Formula; Symmetry; Case; Functional; Remark; Theoretical band gap [eV]; experiment
NdY3S6; P21/m; (010) surface, 5.9 Å film; HSE06; doubtful; 2.67; -
MnPd2In; Fm-3m, cubic; (110) surface plane, 6.7 Å thick layer; HSE06; -; 0.00; -
CdSn4Te5; I4, tetragonal; -; HISS; -; 0.00; -
Be4Zn3CdS2Te6; Fmm2, orthorhombic; -; GLLB-SC; -; 2.42; -
V3CrMn; Cmcm, orthorhombic; (001) surface plane, 6.1 Å thick layer; r²SCAN; -; 0.00; -
ZnSnAsSb; Cc, monoclinic; -; HSE06; -; 0.44; -
Co3Zn; R-3m, rhombohedral; (10-10) surface plane, 5.8 Å thick layer; HSEsol; -; 0.00; -
Zr4IrPt; P4/mcc, tetragonal; (101) surface plane, 8.4 Å thick layer; HSE06; -; 0.00; -
Y2Cu2O5; C2/m, monoclinic; (100) surface plane, 17.2 Å thick layer; LDA; -; 0.00; -
hexagonal GeO2; -; (10-11) surface plane, 13.8 Å thick layer; HISS; -; 3.03; bulk GeO2 (hexagonal, quartz type, P3121): band gap = 6.6 eV
Cu4Ge2SeSTe4; Cm, monoclinic; -; HSE06; -; 0.00; -
Ti4AgAu5; Cmmm; -; r²SCAN; -; 0.00; -
LaY2Sc2; -; (101) film, about 12 Å thick (on the ordered crystal's own axes), with Zr for the outermost Sc; HSE06; -; 0.00; -
ZrTe2; C2/m, monoclinic; -; r2SCAN+SOC; -; 0.00; -
Fr3K2AgSb2; R-3m; -; HSE06; -; 1.23; -
ScPt3Al2; P63/mmc; (10-10) surface, 7.4 Å film; GGA-PBEsol; -; 0.00; -
Sc3Zn2Ga; P-3m1, trigonal; (11-20) surface plane, 9.3 Å thick layer; HSE12s; -; 0.00; -
SnN2; Pa-3, cubic; (001) surface plane, 10.2 Å thick layer; HSE12s; -; 1.19; -
In4HgSe3; Pmn21; (010) surface, 8.0 Å film; HSE06; -; 0.83; -
ZnInGeAs3; Cm, monoclinic; (010) surface plane, 6.1 Å thick layer; HSE06; -; 0.71; -
MgPd2Cu; -; (110) film, about 11 Å thick, with Mn for the outermost Cu; HSE06; -; 0.00; -
Mg3Y4Ru2; P2/m; -; SG4; -; 0.00; -
V5Cr; Cmmm, orthorhombic; (100) surface plane, 6.2 Å thick layer; GGA-PBEsol; -; 0.00; -
BaPd2Ga; R-3m, rhombohedral; (11-20) surface plane, 6.6 Å thick layer; HSEsol+SOC; -; 0.00; -
GeSiO4; Cmmm, orthorhombic; (010) surface plane, 15.3 Å thick layer; HSEsol; -; 4.33; -
Mg6Pt2Ag; P-3m1; -; HSE12; -; 0.00; -
ZnSe; P4_2/mnm, tetragonal; -; HSEsol; -; 2.42; ZnSe (F-43m): band gap = 2.67 eV (300 K, direct)
Y2TiMnGa2B; Cm; -; r2SCAN+rVV10; -; 0.00; -
WTi3C4; I4/mmm; (100) surface, 4.3 Å film; HSE06; -; 0.00; -
Sc2HfCu; -; (110)-cut slab, thickness: approx. 9 Å, indexing: ordered cell, substitution: Au for outermost Cu; r²SCAN; -; 0.00; -
Ba2MnCrP4O14; P1, triclinic; -; GW (G0W0@r2SCAN); -; 5.19; -
MgPd2As; -; (001)-cut slab, thickness: approx. 8 Å, indexing: ordered cell, substitution: Zn for outermost Mg; r²SCAN; -; 0.00; -